{"formula": "rhombohedral Ca3Cu8Ag", "sg": "R3m", "xc": "r2SCAN", "resistivity times mean free path along worst axis [×10⁻¹⁶ Ω m²]": 16.1}
{"formula": "triclinic InSn2VCl8", "sg": "P-1", "xc": "r2SCAN+U+rVV10", "electron mass (along b) [m_e]": 2.7, "electron mass (at 3° from c) [m_e]": 9.3}
{"formula": "Ba4Zn6F19", "sg": "I23", "xc": "r2SCAN", "interband ε2 (3 eV)": 0.05, "interband ε2 (5 eV)": 0.02}
{"formula": "tetragonal Hf2Ni2Ga", "sg": "P4/mbm", "xc": "r2SCAN", "states at Fermi level with spin-orbit coupling [per eV per atom]": 0.58}